First-principles data

Calculations on the gas-phase reaction TiCp2Cl2 + H2O → TiCpCl2(OH) + CpH with PBE0-D3(BJ) yield a magnitude of the transition state's imaginary frequency of 1159 cm-1, a O-H distance in the transition state (breaking bond) of 1.268 Å, a Ti-C distance in the transition state (breaking bond) of 3.737 Å, a C-H distance in the transition state (forming bond) of 1.363 Å and a Ti-O distance in the transition state (forming bond) of 1.939 Å.
With r2SCAN, we obtain for polar orthorhombic (Pca21) ZrO2 with Sc on 6.25% of the cation sites and compensating vacancies on 1.56% of the O sites ((111) film at +2% biaxial strain, one quasi-random Zr30Sc2O63 cell, uniform polarization reversal with the polar and spacer layers swapping roles) (remark: the same calculation in r2SCAN+rVV10 missed its lab check; real films switch at far lower fields) an intrinsic coercive field from the path's steepest slope (forward) of 5.4 MV/cm and an intrinsic coercive field from the path's steepest slope (backward) of 4.6 MV/cm.
Calculations on an N vacancy near the Si3N4/GaN interface, polar faces of GaN (5.3 Å into the amorphous Si3N4 from interface 2, the N face, (000-1), of GaN against Si3N4, at a site bonded to 3 Si) with HSE06 (remark: one site in one model; this method missed its lab check) yield an isotropic Si-29 hyperfine coupling of the atom with the most spin (charge state +2) of -802.0 MHz.
With B3LYP-D4/C-PCM, we obtain for the fourth intermediate in the aqueous cleavage of the Si-N bond of Si(NH2)3-NH2 (a cluster model of silicon nitride) by H3PO4 (3 further explicit waters, etchant at 1 mol/L, associative path; at this point: adduct) a Si-N distance (bond to the leaving group) of 1.949 Å.
With r2SCAN on r2SCAN+rVV10 geometries, we obtain for the reaction Si-CH3 + H2O → Si-OH + CH4 of one molecule with one Si-CH3 bond in organosilicate glass (SiCOH) with one methyl group to each Si (modelled as Si22C22O33H66) (mean over 3 typical bonds) (remark: the same calculation in r2SCAN+rVV10 missed its lab check on reaction energies; the glass is a bond-switching model) a reaction energy (from the free gas and the empty glass, with the by-product removed to the gas, negative if favourable) of -1.28 eV.
Calculations on a Hf atom (bonded to 4 Cl, and to 2 O of the surface) of intact adsorbed HfCl4 on clean monoclinic HfO2(-111) slab (coverage 0.76 per nm²) with r2SCAN ΔSCF on r2SCAN+rVV10 geometries (remark: not checked against measurements; partly dissociated, with a bond stretched by over 18%; less sure for a transition metal in a compound) yield a core-level Hf 4f7/2 binding-energy shift (relative to Hf bonded to 4 Cl in gaseous HfCl4) of -1.95 eV, an initial-state part of the Hf 4f7/2 shift (relative to Hf bonded to 4 Cl in gaseous HfCl4) of -0.66 eV and a final-state (screening) part of the Hf 4f7/2 shift (relative to Hf bonded to 4 Cl in gaseous HfCl4) of -1.29 eV.
Calculations on the surface reaction AlI3_ads → AlI2_ads + I_ads on CoAl(110), Al/Co termination with harmonic transition-state theory on rev-vdW-DF2 (remark: this method missed its lab check on barriers; it probably has a faster way to split) yield a log10 of the reaction probability per collision from the gas (300 °C) of 0.0.
Calculations on the reaction Mo(C6H6)2 → C12H11Mo* + H* (by C-H scission) on clean W(110) surface (1.13 nm² cell) with rev-vdW-DF2//r2SCAN+rVV10 (remark: r2SCAN+rVV10 missed its lab check on barriers; crowded by its periodic images; the adsorbed molecule has a nearly broken bond) yield an activation barrier (from the adsorbed state) of 1.35 eV.
Calculations on the rutile modification of TiO2 ((100) film strained 50% of the way to the lattice of IrO2, space group Pnn2) with r2SCAN+rVV10 (remark: not checked against measurements; functionals give different space groups) yield a computed band gap of 2.32 eV.
With r2SCAN+rVV10//PBE0-D3(BJ), we obtain for the gas-phase reaction MoO2I2 → MoO2I + I (remark: not checked against measurements) a reaction enthalpy at 298 K of 295.6 kJ/mol.
Calculations on the first intermediate in the aqueous cleavage of the Ge-O bond of Ge(OH)3-OSiH3 (a cluster model of SiGe's oxide) by HF (3 further explicit waters, etchant at 1 mol/L, associative path; at this point: adduct) with B3LYP-D4/C-PCM yield a Ge-O distance (bond to the leaving group) of 1.884 Å, a Ge-F distance (new bond) of 1.883 Å and an angle between the new bond and the bond to the leaving group of 180 degrees.
Calculations on an O atom (bonded to 1 In, 1 Ga and 2 Zn; to 1 Ga and 2 Zn without the defect; 3.88 Å from the defect) at interstitial H (charge -1; as H on metal; nearest metals Zn at 1.6 Å, In at 1.9 Å, In at 3.0 Å, Zn at 3.3 Å and Zn at 3.3 Å) in amorphous indium gallium zinc oxide with an atomic ratio of In:Ga:Zn = 2:2:1 with r2SCAN (remark: not checked against measurements; a learned potential made the glass; usually not the lowest form at this charge; includes a lasting rearrangement of the glass; without the cell's charged background, about 0.2 eV higher per unit of positive charge; with the core hole its sign may differ) yield an initial-state O 1s binding-energy shift (relative to its element's mean in the defect-free film) of -0.26 eV and an initial-state O 1s binding-energy shift (relative to the same atom without the defect) of 0.29 eV.
Calculations on SiH3(NiPr2) on bare NiSi(010), Miller indices referred to the Pnma cell with b as the short axis (coverage 0.89 per nm², intact) with rev-vdW-DF2 (remark: not checked against measurements; may include a relaxation of the slab itself; the thin slab distorts; the surface is metastable, as it has a lower form) yield an adsorption energy (negative if bound) of -1.47 eV.
With PBEsol + Boltzmann transport, we obtain for 4H-elemental silver a phonon-limited resistivity at 295 K (along a) of 1.82 μΩ cm, a phonon-limited resistivity at 295 K (along c) of 1.73 μΩ cm and a phonon-limited resistivity at 295 K (averaged over directions) of 1.79 μΩ cm.
Calculations on mixed H/Br-terminated Si(111), made from the one-H-per-top-Si-atom surface by replacing 0.9 H per nm² with Br (1.15 nm² cell) with r2SCAN+rVV10 (remark: from a provisional projection) yield a mean ICOHP of the intact back bonds to Si before the modification (surface Si bonded to 1 Br of the added atoms) of -5.55 eV and a mean ICOHP of the intact back bonds to Si after the modification (surface Si bonded to 1 Br of the added atoms) of -5.57 eV.
With LDA, we obtain for rutile TiO2 with 1 Sn for Ti in 16 formula units (stress-free, space group Fmmm, the ideal rutile cell's axes a ≤ b) (remark: not checked against measurements; functionals disagree on whether it's polar; undoped rutile TiO2 comes out much too soft; includes local shifts around the defects) an ionic polarization from formal charges of 0.0 μC/cm².